orthorhombic calcium platinum oxide (CaPt3O6) (Immm, No. 71)
functional: Boltzmann equation in r²SCAN
fractional contribution of intermode tunnelling to κ_ph at room temperature from the phonon Boltzmann equation in r2SCAN: 2.76 %
κ_L,max/κ_L,min at room temperature (r2SCAN, BTE): 1.23
smallest principal value of the lattice thermal conductivity tensor at room temperature from the Boltzmann transport equation with r²SCAN: 10.56 W m-1 K-1
average relative linewidth ⟨Γ/ω⟩ at room temperature from the r2SCAN phonon Boltzmann equation: 1.84 %
r2SCAN BTE lattice thermal conductivity at room temperature, averaged over x, y and z: 12.00 W m-1 K-1

wurtzite MnSe
functional: Boltzmann equation in r²SCAN
fractional contribution of intermode tunnelling to κ_ph at room temperature from the phonon Boltzmann equation in r2SCAN: 0.67 %
average relative linewidth ⟨Γ/ω⟩ at room temperature from the r2SCAN phonon Boltzmann equation: 1.62 %

triclinic beryllium tungsten oxide (BeW6O12) (P1, No. 1)
functional: Boltzmann equation in r²SCAN
fractional contribution of intermode tunnelling to κ_ph at room temperature from the phonon Boltzmann equation in r2SCAN: 0.90 %
κ_L,max/κ_L,min at room temperature (r2SCAN, BTE): 1.71
smallest principal value of the lattice thermal conductivity tensor at room temperature from the Boltzmann transport equation with r²SCAN: 13.37 W m-1 K-1
average relative linewidth ⟨Γ/ω⟩ at room temperature from the r2SCAN phonon Boltzmann equation: 0.91 %
directionally averaged lattice contribution to the thermal conductivity at room temperature (DFT, r2SCAN): 18.6 W m-1 K-1

trigonal MgMnTeO6 (P312, No. 149)
functional: Boltzmann equation in r²SCAN
fractional contribution of intermode tunnelling to κ_ph at room temperature from the phonon Boltzmann equation in r2SCAN: 1.54 %
average relative linewidth ⟨Γ/ω⟩ at room temperature from the r2SCAN phonon Boltzmann equation: 1.01 %

CuPt-ordered InGaP2 (R3m)
functional: Boltzmann equation in r²SCAN
fractional contribution of intermode tunnelling to κ_ph at room temperature from the phonon Boltzmann equation in r2SCAN: 0.00 %
κ_L,max/κ_L,min at room temperature (r2SCAN, BTE): 1.08
smallest principal value of the lattice thermal conductivity tensor at room temperature from the Boltzmann transport equation with r²SCAN: 42.45 W m-1 K-1
average relative linewidth ⟨Γ/ω⟩ at room temperature from the r2SCAN phonon Boltzmann equation: 0.50 %
directionally averaged lattice contribution to the thermal conductivity at room temperature (DFT, r2SCAN): 44.6 W m-1 K-1

trigonal GaGe2SbTe6 (P-31c, No. 163)
functional: Boltzmann equation in r²SCAN+rVV10
fractional contribution of intermode tunnelling to κ_ph at room temperature from the phonon Boltzmann equation in r2SCAN: 11.00 %
κ_L,max/κ_L,min at room temperature (r2SCAN, BTE): 2.31
smallest principal value of the lattice thermal conductivity tensor at room temperature from the Boltzmann transport equation with r²SCAN: 0.73 W m-1 K-1
average relative linewidth ⟨Γ/ω⟩ at room temperature from the r2SCAN phonon Boltzmann equation: 3.70 %
r2SCAN BTE lattice thermal conductivity at room temperature, averaged over x, y and z: 1.38 W m-1 K-1

orthorhombic BaSnGeSbAs (Pmm2, No. 25)
functional: Boltzmann equation in r²SCAN
fractional contribution of intermode tunnelling to κ_ph at room temperature from the phonon Boltzmann equation in r2SCAN: 18.53 %
average relative linewidth ⟨Γ/ω⟩ at room temperature from the r2SCAN phonon Boltzmann equation: 2.73 %

Ag2AlBO4 (I-4)
functional: Boltzmann equation in r²SCAN
fractional contribution of intermode tunnelling to κ_ph at room temperature from the phonon Boltzmann equation in r2SCAN: 11.89 %
κ_L,max/κ_L,min at room temperature (r2SCAN, BTE): 1.19
smallest principal value of the lattice thermal conductivity tensor at room temperature from the Boltzmann transport equation with r²SCAN: 2.63 W m-1 K-1
average relative linewidth ⟨Γ/ω⟩ at room temperature from the r2SCAN phonon Boltzmann equation: 3.44 %
directionally averaged lattice contribution to the thermal conductivity at room temperature (DFT, r2SCAN): 3 W m-1 K-1

stannite Cu2ZnGeS4 (I-42m)
functional: Boltzmann equation in r²SCAN
fractional contribution of intermode tunnelling to κ_ph at room temperature from the phonon Boltzmann equation in r2SCAN: 1.78 %
κ_L,max/κ_L,min at room temperature (r2SCAN, BTE): 1.15
smallest principal value of the lattice thermal conductivity tensor at room temperature from the Boltzmann transport equation with r²SCAN: 8.39 W m-1 K-1
average relative linewidth ⟨Γ/ω⟩ at room temperature from the r2SCAN phonon Boltzmann equation: 2.40 %
directionally averaged lattice contribution to the thermal conductivity at room temperature (DFT, r2SCAN): 9.2 W m-1 K-1

monoclinic Cu2CdSiTe2S2 (C2, No. 5)
functional: Boltzmann equation in r²SCAN
fractional contribution of intermode tunnelling to κ_ph at room temperature from the phonon Boltzmann equation in r2SCAN: 1.93 %
κ_L,max/κ_L,min at room temperature (r2SCAN, BTE): 1.12
smallest principal value of the lattice thermal conductivity tensor at room temperature from the Boltzmann transport equation with r²SCAN: 3.46 W m-1 K-1
average relative linewidth ⟨Γ/ω⟩ at room temperature from the r2SCAN phonon Boltzmann equation: 2.71 %
r2SCAN BTE lattice thermal conductivity at room temperature, averaged over x, y and z: 3.73 W m-1 K-1

monoclinic CeCmO4 (P2_1/m, No. 11)
functional: Boltzmann equation in r²SCAN
fractional contribution of intermode tunnelling to κ_ph at room temperature from the phonon Boltzmann equation in r2SCAN: 15.63 %
average relative linewidth ⟨Γ/ω⟩ at room temperature from the r2SCAN phonon Boltzmann equation: 3.75 %

stannite-type Cu2ZnGeSe4
functional: Boltzmann equation in r²SCAN
fractional contribution of intermode tunnelling to κ_ph at room temperature from the phonon Boltzmann equation in r2SCAN: 1.91 %
average relative linewidth ⟨Γ/ω⟩ at room temperature from the r2SCAN phonon Boltzmann equation: 2.29 %